First-principles data

| Formula | Space group | Case | Functional | Remark | Result |
|---|---|---|---|---|---|
| Mo4Co3 | P6/mmm, no. 191 | - | RPA@r2SCAN | - | formation energy per atom 0.05 eV atom⁻¹ |
| Cs2SnZn2Te4 | P-1 | neutral Zn vacancy, 27-atom cell, from the pure elements | r2SCAN-L | doubtful: it includes the strain energy of another functional's geometry | ΔEf 1.00 eV |
| Ca2CoNi3As4 | P-4m2, no. 115 | neutral Ni_{i} center, cell size N_atoms = 30 | r2SCAN | - | average DOS within approximately ±0.4 eV of the Fermi level 0.445 states/eV per atom; spin polarization near EF -7.47 %; net μ_spin per cell 5.138 Bohr magnetons; largest atomic spin magnetic moment 1.390 Bohr magnetons |
| Ti3TaAl2N2 | P3m1 | neutral Ta-on-Ti antisite (site 2 of 3), 32-atom cell, from the pure elements | SCAN+rVV10 | doubtful: it includes the strain energy of another functional's geometry | ΔEf 1.02 eV |